[DFT-PBEsol] MgB4 [Pnma], (001) surface, 14.8 Å film: work function Φ = 3.9 eV
[DFT-HSE06] CuAuS4 [P2/c, No. 13]: volumetric mass density = 5.602 g/cc, mean nearest-neighbor separation = 2.151 angstrom, unit cell dimension a = 7.626 angstrom, cell length b = 4.315 angstrom, lattice constant c = 8.354 angstrom, lattice angle β of the conventional cell = 123.0 degrees
[DFT-r2SCAN] Zr3Hf2C2N3 [I4/mmm, No. 139], (110)-oriented surface, slab thickness = 9.2 Å: average DOS within approximately ±0.2 eV of the Fermi level = 0.191 states/eV per atom
[DFT-PBEsol] Al2Ga4N3P3 [P2, No. 3], Zn atom occupying an Al lattice site (site 1 of 2), 1 in every 8 substituted: unit cell dimension a = 4.935 angstrom, cell length b = 4.999 angstrom, lattice constant c = 7.822 angstrom, average bond length at the dopant site (2 nearest neighbors) = 2.075 angstrom, volume change per atom = -0.101 %
[DFT-PBEsol] IrAgGe2 [Pmn21], (100) surface, 7.4 Å film: average DOS within approximately ±0.2 eV of the Fermi level = 0.378 states/eV per atom
[DFT-r2SCAN] OsBaTeO6 [P312, No. 149], neutral interstitial Ne atom, 27-atom supercell, referenced to the pure elements: defect formation energy = 0.7 eV
[vdW-DF-cx] W4TaZr [P63mc, No. 186]: mean atomic volume = 18 Å³ per atom
[DFT-HSE06] VOF [P41212, No. 92]: mean atomic volume = 11 Å³ per atom